Calculated properties

optB88-vdW run on Rh2Cu3 [R-3m], on the lattice of Au2Cu3 finished: net magnetic moment = 0.37 μB per atom